[vdW-DF-C09] tetragonal AgH4MoNO4 [I-4]: mean atomic volume = 11.7 Å³ per atom
[PBEsol] trigonal KInRuH6 [P312]: isotropic shear modulus μ (Hill approximation) = 11.39 GPa, modulus of elasticity (Hill average) = 31.20 GPa, elastic constant C11 = 102.7 GPa, elastic constant C12 = 53.74 GPa, elastic constant C13 = 10.74 GPa
[r2SCAN] ScSnTe [P4/nmm], at 4 GPa: cell parameter a = 4.026 Å, lattice constant c = 8.845 Å, crystal density = 6.747 g/cm^3, average nearest-neighbor distance = 2.934 Å, shortest center-to-vertex distance in the Sc coordination polyhedron = 2.977 Å, longest Sc–neighbour distance in the first coordination sphere = 3.174 Å
[HISS] VNi6Bi [P4/mmm]: density of electronic states g(E) within roughly 0.2 eV on either side of the Fermi level = 0.476 states/eV per atom
[r2SCAN] tetragonal KAg2PTe4 [I-42m] (remark: doubtful: the gap is so narrow that the bands may be inverted): hole eff. mass (directional harmonic avg.) = 0.474 m_e
[MACE-MPA-0 (machine-learned potential)] orthorhombic W5Ag [Cmmm], +2% (001) biaxial strain: softest optical mode frequency at q = 0 (negative if unstable) = 58.18 1/cm
[r2SCAN] orthorhombic LiSb3O4Br2 [Amm2] (remark: without LO-TO splitting): highest optical phonon frequency at Γ = 555 1/cm
[GFN1-xTB (tight binding)] tetragonal Al5P4Sb [I-4]: softest optical mode frequency at q = 0 (negative if unstable) = 91.39 1/cm
[r2SCAN] Be3ZnS3Se [P3m1]: crystal density = 3.385 g/cm^3, average nearest-neighbor distance = 2.156 Å, cell parameter a = 3.579 Å, lattice constant c = 11.83 Å, average nearest-neighbor distance at the 4-coordinate Be site = 2.176 Å
[LDA] orthorhombic MgCdInBi [Pmmm], uniaxial strain ε = -0.8% along [001]: density of electronic states g(E) within roughly 0.2 eV on either side of the Fermi level = 0.409 states/eV per atom, ⟨vF⟩ = 9.507 10⁵ m/s, E_strain = 0.249 meV atom⁻¹, uniaxial tensile stress (negative in compression) = -0.361 GPa
[PBEsol] monoclinic Li2Zn2AsP [Cm], uniaxial strain ε = -1.2% along [100] (remark: doubtful): one-third of the trace of the high-frequency dielectric tensor = 12.66, isotropically averaged refractive index n(λ → ∞) = 3.558
[DD-RSH-CAM] orthorhombic Sn3MgO4 [Amm2], [010], [100] shear strain component = +1.5%: calculated minimum vertical band gap = 3.381 eV
[r2SCAN] tetragonal Sc2CoGa [P4/mmm] (remark: doubtful): mean atomic volume = 17.3 Å³ per atom
[PBEsol] Rb2CdF2Br2 [I4/mmm], on the lattice of Rb2CdF2Cl2 (remark: without LO-TO splitting): highest optical phonon frequency at Γ = 311 1/cm
[r2SCAN] Nb3Sb [Pm-3n], at 4 GPa: compression modulus = 199 GPa
[PBEsol] orthorhombic BeZn3S2Se2 [Cmm2], +1% (001) biaxial strain: E_strain = 1.180 meV atom⁻¹, half-trace of the in-plane stress tensor (compression negative) = 0.969 GPa